First-principles data

1. PdCo2RhO6 (R3), R3 order with 50% unlike pairs: r2SCAN (remark: doubtful: it includes the strain energy of another functional's geometry) energy measured from that of the R3 ordering with an unlike-pair fraction of 100% 9.353 meV per atom